DFT results

formula, space group, case, method, result
LaZr2Ge, Cmcm, -, r²SCAN, E_f -0.5 eV/atom
MnCo₂Mg₃, P4/mmm, fixed MnCo₂Tl₃ cell, HISS, density of states N(E) averaged over approximately EF ± 0.2 eV 0.345 states/eV per atom; electron spin polarization in an energy window around EF -15.02 %; largest local spin magnetic moment μ_spin 4.828 μ_B